r2SCAN+D4 gives the (01-12) surface of Y2Ge3Cl12 (P-3) a surface energy per unit area of 0.17 J/m^2.
r2SCAN+rVV10 predicts that the (01-11) surface of bismuth oxide (Bi2O3) (P-3m1, No. 164) has a surface energy per unit area of 0.34 J/m^2.
DFT (r2SCAN) predicts that the (112) surface of D022 TaGa3 has a surface energy per unit area of 1.24 J/m^2.
DFT (r2SCAN) gives the (0001) surface of BaIrBe2 (R-3m) a surface energy per unit area of 0.60 J/m^2.
r2SCAN+rVV10 predicts that the (100) surface of SnSiS3 (Pnma, No. 62) (remark: perhaps lowered by a distortion) has a surface energy per unit area of 0.29 J/m^2.
DFT (PBE) gives the (0001) surface of CaCuSb (P63/mmc, No. 194) a surface energy per unit area of 0.78 J/m^2.
DFT (r2SCAN) gives the (20-25) surface of geikielite (magnesium titanate) a surface energy per unit area of 1.33 J/m^2.
r2SCAN+rVV10 predicts that the (011) surface of La5P4Se (Immm, No. 71) has a surface energy per unit area of 1.05 J/m^2.
r2SCAN+rVV10 gives the (111) surface of tin disulfide (SnS2) (Fd-3m, No. 227) a surface energy per unit area of 0.52 J/m^2.
r2SCAN+rVV10 gives the (211) surface of δ-NiIn (Pm-3m) (no spin) a surface energy per unit area of 1.50 J/m^2.
DFT (r2SCAN) predicts that the (110) surface of Sc3InO (Pm-3m, No. 221) has a surface energy per unit area of 1.41 J/m^2.
r2SCAN+rVV10 gives the (0001) surface of MgGeTe2 (P-3m1, No. 164) a surface energy per unit area of 0.42 J/m^2.